Simulation summary

## Cu2CoCrO4 (space group C2/m, monoclinic), Cl_{O} (next to 3 Co and 1 Cu), 1-in-16 replacement
PBEsol results
remark: doubtful
total magnetization of the cell: 0.984 μB

## Sc2InN (space group Cmcm, orthorhombic), Va_{Sc}× (4-fold site), relative to the pure elements, supercell of 32 atoms
MS-PBEl results
remark: doubtful: it includes the strain energy of another functional's geometry
defect formation enthalpy ΔHf: 3.0 eV

## Ni2AgIn2, (0001) film, about 10 Å thick (on the ordered crystal's own axes), with Bi for the outermost In
LDA results
workfunction: 4.2 eV

## Pt3SSe3Te2 (space group Cm, monoclinic), Va_{Pt}× (next to 5 Se and 1 Te), relative to the pure elements, supercell of 27 atoms
rVV10 results
remark: doubtful: the cell, or its vacuum, may be too small for this result
defect formation enthalpy ΔHf: 2.0 eV

## Ti5Rh4Pt (space group P4/mmm, tetragonal)
LDA results
density of states N(E) averaged over approximately EF ± 0.2 eV: 1.171 states/eV per atom

## Ni2SnAs (space group Pmmn, orthorhombic), (001) facet, slab thickness = 6.5 Å
LDA results
remark: doubtful: it includes the strain energy of another functional's geometry
surface energy per unit area: 1.1 J/m^2

## Ga5Al2As7 (space group I-4m2, tetragonal), Va_{Al}×, relative to the pure elements, supercell of 28 atoms
HSE06 results
remark: doubtful: it includes the strain energy of another functional's geometry
defect formation enthalpy ΔHf: 4.6 eV

## Hf2S (space group P6_3/mmc, hexagonal), Sb_{Hf}, 1-in-16 replacement
LDA results
density of states N(E) averaged over approximately EF ± 0.4 eV: 0.518 states/eV per atom

## Ta2VPd9 (space group P4/mmm, tetragonal), Va_{Ta}×, calculated in a cell of 24 atoms
PBEsol results
remark: not the ground state
density of states N(E) averaged over approximately EF ± 0.4 eV: 0.569 states/eV per atom
spin polarization P close to the Fermi level: 56.68 %
total magnetization of the cell: 2.44 μB
max. atomic spin moment ms: 1.554 μB

## Sr2Al2O5 (space group Ima2, orthorhombic)
rigid-ion Morse (force field) results
cell volume per atom: 13 Å³ per atom

## MgIn2Ga2 (space group P4/mbm, tetragonal), (100) facet, slab thickness = 7.2 Å
WC results
workfunction: 3.8 eV

## KBr3 (space group R-3m), Se substituting for Br (2-fold site), 1 in 24
r2SCAN+rVV10 results
calculated width of the largest electronic gap close to EF: 1.040 eV
calculated HOMO-LUMO gap: 0.000 eV